According to r2SCAN+rVV10, MoO2Cl2 adsorbed on a full inhibitor layer of (dimethylamino)trimethylsilane (bound by SiMe3(NMe2) + H* → SiC3H9* + C2H7N; 2.8 per nm²), less one molecule per cell, on amorphous SiO$_2$ with 4.1 OH/nm² (1.45 nm² cell) (remark: one patch of a glass that a learned potential made; the slab has a lower form) has a shortest distance from the molecule's Mo to the surface's O of 2.41 Å, a height of the precursor's Mo above the undisturbed layer's top heavy atom of 0.1 Å and a net Bader charge of the adsorbed molecule of -0.07 e.